Computed values

r2SCAN predicts that B on Si's site with added H near the interface of amorphous SiO2 on amorphous InGaZnO4 (model 2) (3.0 Å into the amorphous SiO2 from interface 1) (remark: one site in one model; shallow levels aren't counted) has a charge state stable throughout the band gap of amorphous InGaZnO4 of 0.00 e.

HSE06 predicts that O-deficient site (V_O) with added Cl close to the a-Al2O3/a-InGaZnO4 interface (5.1 Å into the amorphous Al2O3 from interface 1) (remark: one site in one model; shallow levels aren't counted) has a charge state stable throughout the band gap of amorphous InGaZnO4 of 1 e.

HSE06 gives an O vacancy near the interface of amorphous HfO2 on amorphous InGaZnO4 (5.1 Å into the amorphous InGaZnO4 from interface 1, at a site bonded to 2 Ga + 1 In + 1 Zn) (remark: one site in one model; shallow levels aren't counted; the defect moves or rebonds away from this site; a lower structure may be missing) a charge state stable throughout the band gap of amorphous InGaZnO4 of 2 e.